formula  symmetry  system  functional  remark  result  experimental value
ScYN₂  P4/mmm  -  MACE-MPA-0 (machine-learned potential)  without LO-TO splitting  highest optical phonon frequency at Γ 518 cm-1  -
TiSi (titanium monosilicide)  Cmmm  +1.5% biaxial strain in the (001) plane  PET-OMAD-S (machine-learned potential)  -  atomic volume 14 Å3/atom  -
SnAlAg₆  Pmm2  -  DFT-LDA  -  calculated band gap 0.0 eV  -
SnPbCs₂F₆  P4/mmm  -  r2SCAN meta-GGA  -  atomic volume 22 Å3/atom  -
LaLuO₃ (lanthanum lutetium oxide)  P3m1  +1.2% biaxial strain in the (0001) plane  TPSS  -  strain energy Es 3.200 meV per atom; mean in-plane stress (negative in compression) 3.032 GPa  -
AlGaInP₃  Imm2  +1% biaxial strain in the (001) plane  PET-OMAD-S (machine-learned potential)  -  strain energy Es 1.411 meV per atom; mean in-plane stress (negative in compression) 1.029 GPa  -
ZrTiC2  R-3m  -  r2SCAN+SOC  -  near-Fermi-level density of states (DOS, window half-width ≈ 0.2 eV) 0.135 states/eV per atom  -
Pb3HfSn2O9  P4/mmm  at 10 GPa  DFT (PBE)  -  volume change -5.569 %  -
Ni₅Pt₄Fe₃  Amm2  -  EAM (force field)  -  Voigt–Reuss–Hill shear modulus 52.36 GPa; Young's modulus (Voigt–Reuss–Hill average) 143.9 GPa  -
Ti3Mo3Al2C4  P-3m1  -  PET-OMat-S (machine-learned potential)  -  atomic volume 13 Å3/atom  -
HfSiC₂  P6₃mc  +3% uniaxial strain along [11-20]  DFT (PBEsol)  -  atomic volume 13 Å3/atom  -
tetragonal tungstic oxide  P4/ncc  -  revPBE  doubtful: it includes the strain energy of another functional's geometry  E_form -2.0 eV/atom  WO3 (monoclinic, P21/c): formation enthalpy -842.7 kJ/mol (298 K)
NbTaLi₂O₆  P4/m  -  SevenNet-l3i5 (machine-learned potential)  -  Voigt–Reuss–Hill shear modulus 92.19 GPa; Young's modulus (Voigt–Reuss–Hill average) 227.7 GPa; elastic constant C11 223.3 GPa; elastic constant C12 105.4 GPa; elastic constant C13 47.79 GPa; elastic constant C33 474.5 GPa  -
MgCu3O4  P-43m  -  DFT (PBE)  -  density ρ 4.885 g/cm3; average nearest-neighbour interatomic distance 1.973 Å; cell parameter a 4.560 Å; Cu-site bond length averaged over the 4 nearest neighbours 1.971 Å  -
Al₃GaIn₂P₆  P4̄m2  -3% biaxial strain in the (110) plane, other dimensions held  optB88-vdW  -  mh* (harmonic average over directions) 0.280 m_e  -
PtPd  I41/amd  +2.4% shear strain between [001] and [110]  revPBE  -  near-Fermi-level density of states (DOS, window half-width ≈ 0.2 eV) 2.024 states/eV per atom; average Fermi velocity 2.542 10⁵ m/s; strain energy Es 2.010 meV per atom; σ_shear 1.871 GPa  -
PbSnAu₂Li₄  R3m  on the lattice of Li4Au2GaPb  DFT (PBEsol)  -  near-Fermi-level density of states (DOS, window half-width ≈ 0.2 eV) 0.230 states/eV per atom  -
GaInBi₂O₆  R3  -  MACE-MPA-0 (machine-learned potential)  -  lowest optical phonon frequency at Γ (imaginary shown as negative) 86.10 cm-1  -
Ga2Pb  Fd-3m  -  PET-OMat-S (machine-learned potential)  -  atomic volume 24 Å3/atom  -
CaCo3Ir4O12  Im-3  -  PBE+U  -  cell parameter a 7.577 Å  -
InIr₃  Pm3̄m  -  rev-vdW-DF2  -  lowest optical phonon frequency at Γ (imaginary shown as negative) 87.18 cm-1  -
YAlN2  P4/mmm  on the lattice of ScAlN2  PW91  -  lowest optical phonon frequency at Γ (imaginary shown as negative) -355.2 cm-1  -
Pd2GeSi  Pmn21  -  DFT (PBEsol)  -  cell parameter a 3.461 Å; unit-cell parameter b 5.700 Å; cell length c 6.157 Å; density ρ 8.573 g/cm3; average nearest-neighbour interatomic distance 2.463 Å  -
VO₂ (vanadium(IV) oxide)  Imma  -  DFT (PBEsol)  -  max. atomic spin moment ms 0.745 μB  -